CsTaOBr2Cl2 [C2] by DFT (PBEsol) => ΔE_f -1.83 eV per atom
CaSbSr [#139], at 4 GPa by MACE-MPA-0+D3(BJ) (machine-learned potential) (remark: without LO-TO splitting) => highest-frequency Γ mode without LO–TO splitting 235 cm-1